Computed values

Within LAK on r2SCAN geometries, an In atom (bonded to 6 O; 3.95 Å from the defect) at an O vacancy holding one H (charge -1; as H on metal; the missing O was bonded to 2 Ga and 1 Zn; nearest metals Zn at 1.6 Å, Ga at 1.8 Å, Ga at 1.9 Å, Zn at 3.2 Å and In at 3.3 Å) in amorphous InGaZnO4 (a-InGaZnO4) (remark: such values missed their lab check, which had only other elements; a learned potential made the glass; it may ionize in a larger cell; metals trap two of the electrons, and in HSE06 such forms are almost never as stable as charge +1) is found to have a QCC C_Q for In-115 of -214 MHz.